hexagonal Sc2Fe3Al in P63/mmc, #194, (0001) surface plane
functional: r2SCAN
workfunction: 3.38 eV

tetragonal ErB2C2 in P4/mbm, #127, (1 0 1) surface plane
functional: r2SCAN
workfunction: 2.95 eV

Ti3PbC in Pm-3m, (111) surface
functional: LDA
workfunction: 4.74 eV

Sc5Ge4 in Pnma, (101) surface
functional: r2SCAN
workfunction: 4.14 eV

trigonal Au2Cd3 in P-3m1, #164, (01-11) surface plane
functional: r2SCAN
workfunction: 4.10 eV

hexagonal ErMgTl in P-62m, #189, (30-31) surface plane
functional: r2SCAN
workfunction: 3.80 eV

orthorhombic Ca2Cd5 in Ibam, #72, (1 2 0) surface plane
functional: r2SCAN
workfunction: 3.49 eV

tetragonal Y2MgGa2 in P4/mbm, #127, (2 0 1) surface plane
functional: r2SCAN
workfunction: 3.75 eV

hexagonal LuCu4In in P63mc, #186, (10-10) surface plane
functional: r2SCAN
workfunction: 4.05 eV

orthorhombic Ca2Pt2Ag in Immm, #71, (0 0 1) surface plane
functional: r2SCAN
workfunction: 2.22 eV

hexagonal Ti10Sn3Sb3 in P-62m, #189, (10-12) surface plane
functional: r²SCAN+rVV10
workfunction: 4.18 eV

Ho5SiSe5 in C2/m, (101) surface
functional: r2SCAN
workfunction: 3.40 eV

tetragonal SrCdBi2 in I4/mmm, #139, (1 1 2) surface plane
functional: r²SCAN+rVV10
workfunction: 3.96 eV

Zr6RhBi2 in P-62m, (10-10) surface
functional: r2SCAN
workfunction: 3.89 eV

tetragonal Hf3Os in I-42m, #121, (1 1 0) surface plane
functional: r2SCAN
workfunction: 3.75 eV

tetragonal ScNi4P2 in P42/mnm, #136, (2 0 1) surface plane, no spin
functional: r2SCAN
workfunction: 4.44 eV

orthorhombic TiW3 in Immm, #71, (0 1 3) surface plane
functional: r2SCAN
workfunction: 3.99 eV

tetragonal ScTi2Al5 in P4/mmm, #123, (1 1 3) surface plane
functional: PBEsol
workfunction: 4.09 eV

ZrTiCo in Pnma, (010) surface, no spin
functional: r2SCAN
workfunction: 3.99 eV

tetragonal ZrNi4As2 in P42/mnm, #136, (2 1 1) surface plane
functional: r2SCAN
workfunction: 4.51 eV

tetragonal Nb8Tc in I4/mmm, #139, (3 0 1) surface plane
functional: r2SCAN
workfunction: 4.50 eV

tetragonal Ta5Ga3 in I4/mcm, #140, (1 1 0) surface plane
functional: r2SCAN
workfunction: 4.39 eV

tetragonal SrAu2O4 in I41/a, #88, (1 2 1) surface plane
functional: r2SCAN
workfunction: 5.55 eV

monoclinic Fe5Co4Ge in C2/m, #12, (1 1 0) surface plane
functional: r2SCAN
workfunction: 4.46 eV

orthorhombic SrMgPt in Pnma, #62, (1 1 2) surface plane
functional: r2SCAN
workfunction: 3.10 eV

monoclinic HoRuSi2 in P21/m, #11, (1 0 -1) surface plane
functional: r2SCAN
workfunction: 3.40 eV

hexagonal La3HfSb5 in P63/mcm, #193, (10-10) surface plane
functional: r2SCAN
workfunction: 3.31 eV

La2GdSi2 in P4/mbm, (100) surface
functional: r2SCAN
workfunction: 2.73 eV

monoclinic rhodium diantimonide in P21/c, #14, (0 0 1) surface plane
functional: r2SCAN
workfunction: 4.63 eV

orthorhombic CoPd2 in Immm, #71, (0 1 3) surface plane
functional: r2SCAN
workfunction: 4.82 eV

monoclinic CsPdBi in P21/m, #11, (0 0 1) surface plane
functional: r²SCAN+rVV10
workfunction: 1.60 eV

tetragonal Mo5B3 in I4/mcm, #140, (1 0 2) surface plane
functional: r2SCAN
workfunction: 4.41 eV